DFT results

first intermediate in the aqueous cleavage of the Si-Ge bond of SiH3-GeH3 (a cluster model of SiGe) by F⁻, 3 further explicit waters, etchant at 1 mol/L, associative path; at this point: adduct; ωB97M-V/SMD//B3LYP-D4; Wiberg index of the scissile Si–Ge bond to the leaving group: 0.80; net atomic charge of the silicon centre from intrinsic atomic orbitals: 0.69 e; IAO-derived partial atomic charge on the Ge being displaced: 0.03 e; Wiberg index of the Si–F bond just formed: 0.29